{"formula": "interstitial O in amorphous InGaZnO4 of low density (5.24 g/cm³)", "case": "at a site where it rests at charge 0 as a peroxide ion, with O bonded to Ga at 1.89 Å, Zn at 2.11 Å, and O bonded to Ga at 1.93 Å, Zn at 2.18 Å", "xc": "HISS", "remark": "a learned potential made the glass; not checked against measurements, and a related check on crystals missed; a single hole may be bound too weakly; one site in one model; a lower form of another sort isn't counted", "defect correlation energy U_eff [eV]": -1.84}